K3AlH6 in I4/mmm by r2SCAN → E_form -0.2 eV atom⁻¹
YCa3GeSi5 in Amm2, No. 38 by r2SCAN → E_form -0.6 eV atom⁻¹
PbNa2I4 in I4/mmm, No. 139 by r2SCAN+rVV10 → E_form -1.1 eV atom⁻¹
WFe4Al2Si in P4/mmm by r2SCAN → E_form -0.2 eV atom⁻¹
BiPtK2 in Cmcm, No. 63 by r2SCAN → E_form -0.4 eV atom⁻¹
LiV2O5 in P1 by r2SCAN+U → E_form -2.4 eV atom⁻¹
Mn2Ce3N6 in I4/mmm, No. 139 by r2SCAN → E_form -1.3 eV atom⁻¹
AuYO2 in R-3m, No. 166 by r2SCAN → E_form -2.4 eV atom⁻¹
In3Ni4Mg2 in R-3m, No. 166 by r2SCAN → E_form -0.2 eV atom⁻¹
FeF4 in P-1 by PBE → E_form -1.9 eV atom⁻¹
vacancy-ordered double perovskite cesium zirconium iodide by r2SCAN → E_form -1.5 eV atom⁻¹
CuPd2Fe in I4/mmm, No. 139 by r2SCAN → E_form -0.2 eV atom⁻¹
K3O(OH) in R3c by r2SCAN → E_form -1.3 eV atom⁻¹
AlLiSiO4 in C222_1, No. 20 by r2SCAN → E_form -3.0 eV atom⁻¹; vs experimental value: AlLiSiO4 (eucryptite): formation enthalpy -507.1 kcal/mol (298 K)
MnO in I-4m2 by r2SCAN+rVV10 → E_form -1.9 eV atom⁻¹; vs experimental value: MnO (manganosite, Fm-3m): formation enthalpy -92 kcal/mol (298 K)
sodium scandium tetrafluoride (NaScF4) in P3, No. 143 by PBEsol → E_form -3.5 eV atom⁻¹